thermal ALD of rhodium on (111)-oriented rhodium by sequential exposure to Rh(C2H4)2(acetylacetonate) and NH3, doses: 10 Pa for 2 s then 100 Pa for 10 s, with 5 s purges, acac: acetylacetonate by a mean-field microkinetic model on rev-vdW-DF2 (worse than guessing on published processes) (remark: this model missed its lab check; the model has no sink for the precursor's carbon, so any that stays limits growth; saturation is unsure, as dense layers rebuild the surface; self-limited growth, with solid C favoured) → net number of Rh atoms deposited per unit area per cycle at 300 °C 0.75 atoms/nm²